Computed values

Task: estimate the r²SCAN-D4/SMD//B3LYP-D4 result for HF-mediated Si–O bond scission in the SiO$_2$ model cluster Si(OH)$_2$F-OSiH$_3$ in water (4 extra explicit H2O, [etchant] = 1 M, associative pathway) (remark: this method missed its lab check; in ωB97M-V/SMD it lies below a neighboring minimum, so is no barrier from that side).
Answer: Gibbs free energy change from the isolated reactants to transition state 3 (silicon–oxygen bond scission) at 25 °C 32.3 kJ mol⁻¹

Task: estimate the ωB97M-V/SMD//B3LYP-D4 result for the aqueous cleavage of the Si-N bond of Si(NHSiH3)2(OH)-NHSiH3 (a cluster model of silicon nitride) by HO2⁻ (keeping its O-O bond) (3 further explicit waters, etchant at 1 mol/L, associative path) (remark: this method missed its lab check; in ωB97M-V/SMD it lies below a neighboring minimum, so is no barrier from that side).
Answer: Gibbs free energy change from the isolated reactants to transition state 3 (silicon–nitrogen bond scission) at 25 °C 27.2 kJ mol⁻¹